{"formula": "Ba6Sr4Mg2Ga2OsTa2W3O30", "sg": "Immm, No. 71", "xc": "r2SCAN+U", "ion-clamped dielectric constant": 5.79, "lowest optic-mode frequency ω_opt,min [cm⁻¹]": 38, "highest zone-centre vibrational frequency including the LO shift [cm⁻¹]": 836, "highest principal index of refraction": 2.47, "max. principal BEC of W [e]": 13.01}
{"formula": "SrNdGaGeO6", "sg": "P-1, No. 2", "case": "wavelength: 248, thickness: 2000, diameter: 50, bias: 3, gap: HSE06, bands: semilocal", "xc": "HSE06, without spin-orbit coupling", "remark": "4f levels left out", "calculated photodiode band gap [eV]": 4.29}
{"formula": "scandium iridium germanide Sc4Ir7Ge6", "sg": "Im-3m, No. 229", "case": "(100) surface plane", "xc": "r²SCAN", "surface formation energy [J m-2]": 2.1}
{"formula": "Pt6SbAsTe2", "sg": "R3m, No. 160", "xc": "r2SCAN+D4", "calculated band-gap energy [eV]": 0.0}
{"formula": "intermetallic YPtCu", "sg": "Pnma, No. 62", "case": "gap: HSE06", "xc": "Meep, on r2SCAN", "best focus (BF) difference between two pitches on the photomask [nm]": 11.5, "dense L/S contrast of the mask [%]": 93.8}
{"formula": "scandium titanium nitride ScTiN2", "sg": "Fd-3m, No. 227", "xc": "r²SCAN", "energy width ΔE of the transparent range above the lowest plasmon resonance [eV]": 0.00, "width of the hyperbolic energy window [eV]": 0.00, "chroma √(a*² + b*²)": 7, "L* colour parameter": 51, "CIE a*": -7, "b*": 0.0}
{"formula": "platinum titanium oxide Pt2TiO6", "sg": "P42/mnm, No. 136", "case": "temperature: 300", "xc": "r²SCAN", "maximum directional lattice thermal conductivity at 300 K from the Boltzmann transport equation with r2SCAN [W/m-K]": 32.79, "isotopically pure average lattice thermal conductivity at 300 K (r2SCAN, BTE) [W/m-K]": 27.90, "4ph scattering rate Γ_4ph normalised by the total rate for heat-carrying modes at 300 K (BTE with r2SCAN force constants) [%]": 3.4, "phonon mean free path at which the normalized cumulative κL reaches 0.5 (BTE with r2SCAN, T = 300 K) [nm]": 82.5, "a-axis lattice thermal conductivity at 300 K (r2SCAN, phonon BTE) [W/m-K]": 24.94, "κL along b at 300 K (r2SCAN, phonon BTE) [W/m-K]": 24.94}
{"formula": "Y2Sc2Te3Se2S2", "sg": "P-1, No. 2", "xc": "r2SCANh", "mean atomic volume [A^3/atom]": 27}
{"formula": "hafnium tungsten oxide HfW6O14", "sg": "P3, No. 143", "xc": "r2SCAN+U", "mass per unit volume [g/cm^3]": 10.76}
{"formula": "TiNb3O6", "sg": "P6322", "xc": "r²SCAN", "remark": "the magnetic order is undecided", "total magnetic moment per atom [Bohr magnetons per atom]": 0.1}
{"formula": "Mg5Te4S", "sg": "I-4m2", "xc": "r2SCAN+rVV10", "mass per unit volume [g/cm^3]": 3.57, "E_compound − E_competing phases [meV per atom]": 38, "E_coh per atom [eV atom⁻¹]": 3.34}
{"formula": "intermetallic LiSc2Zn4Al", "sg": "P4/mmm, No. 123", "xc": "PBEsol", "ΔEf [eV atom⁻¹]": -0.3}
{"formula": "intermetallic PdBe2", "sg": "R-3m, No. 166", "xc": "r²SCAN", "bulk modulus B [GPa]": 172}
{"formula": "LiFe2GaRh2O8", "sg": "P212121", "xc": "Boltzmann equation in r2SCAN+U", "κC/(κP + κC) at T = 300 K (r2SCAN+U phonon BTE) [%]": 2.51, "mean phonon Γ/ω at 300 K (r2SCAN+U BTE) [%]": 1.30}
{"formula": "spodumene (LiAlSi2O6)", "xc": "r²SCAN", "bulk modulus B [GPa]": 147, "experimental value": "bulk modulus = 117 GPa (spodumene, Reuss average from single-crystal elastic constants)"}
{"formula": "Hf2TiNb3O9N3 (001) surface", "sg": "P21, No. 4", "xc": "r²SCAN", "surface formation energy [J m-2]": 1.2}